{"formula": "Sr4IrPd", "sg": "C2/c", "case": "(001) surface, 9.6 Å film", "xc": "MS-B86bl", "DOS near E_F (about ±0.2 eV) [states/eV per atom]": 0.711}
{"formula": "Hf4Zr2CN5", "sg": "C2/m", "case": "(0 1 0)-oriented surface, 14.5 Å thick", "xc": "PBEsol", "DOS near E_F (about ±0.2 eV) [states/eV per atom]": 0.338}